Computed values

## CaVF6 (space group P-1)
r2SCAN+U results
formation enthalpy: -3.50 eV atom⁻¹

## Y5RhTe4 (space group I4/mmm)
r2SCAN+rVV10 results
formation enthalpy: -1.39 eV atom⁻¹

## Sc3NiRh2 (space group P4/mmm)
DFT-r2SCAN results
formation enthalpy: -0.86 eV atom⁻¹

## ZnPt(CN)4 (space group P42/mcm)
DFT-r2SCAN results
formation enthalpy: 0.09 eV atom⁻¹

## BaCa2Ga2Ge2 (space group Immm)
DFT-r2SCAN results
formation enthalpy: -0.69 eV atom⁻¹

## AgMnIrO6 (space group P-31c)
DFT-r2SCAN results
formation enthalpy: -0.99 eV atom⁻¹

## RbK2BiSe3 (space group P213)
r2SCAN+rVV10 results
formation enthalpy: -1.14 eV atom⁻¹

## Zr3AuC (space group Cmcm)
DFT-r2SCAN results
formation enthalpy: -0.76 eV atom⁻¹

## MgTiRhZn (space group P4mm)
DFT-r2SCAN results
formation enthalpy: -0.50 eV atom⁻¹

## Na4CuPt3O8 (space group C2/m)
DFT-r2SCAN results
formation enthalpy: -1.14 eV atom⁻¹

## HfZrCTe (space group R3m)
DFT-r2SCAN results
formation enthalpy: -0.99 eV atom⁻¹

## LaIrC2 (space group Cc)
DFT-r2SCAN results
formation enthalpy: -0.42 eV atom⁻¹

## Y5NiGa2 (space group Pbam)
DFT-r2SCAN results
formation enthalpy: -0.46 eV atom⁻¹

## Na3Pb2TaSe6 (space group C2/m)
r2SCAN+rVV10 results
formation enthalpy: -0.99 eV atom⁻¹

## Rb2Am3O6 (space group C2/m)
DFT-r2SCAN results
formation enthalpy: -2.70 eV atom⁻¹

## Ni2IrZnB (space group P4/mmm)
DFT-r2SCAN results
formation enthalpy: -0.18 eV atom⁻¹